First-principles data

| Formula | System | Functional | Remark | Solute trapping energy relative to an interstitial site in bulk Au, negative if trapped [eV] |
|---|---|---|---|---|
| H-doped Au Σ5 (210)[001] symmetric tilt grain boundary (fcc) | most stable interstitial segregation site, A = 0.76 nm² per solute atom | r²SCAN | this method missed its lab check | -0.38 |